formula; symmetry; functional; N(EF) [per eV per atom]
Y4InC2S; P-6m2; r2SCAN meta-GGA; 0.36
CaInSn4; Cmmm; r2SCAN meta-GGA; 0.49
V2NiSi; P4/mmm; r2SCAN meta-GGA; 0.60
Y3Mg2RuIr2Zn; Amm2; r2SCAN meta-GGA; 0.31